compound & symmetry & case & theory & nearest-neighbour Ar–Ga distance, charge state +2 [Å] & nearest-neighbour Ar–N distance, charge state +1 [Å] & nearest-neighbour Ar–Ga distance, charge state 0 [Å] \\
\hline
wurtzite GaN & P63mc & interstitial Ar & DFT-HSE06 & 2.31 & 2.12 & 2.14 \\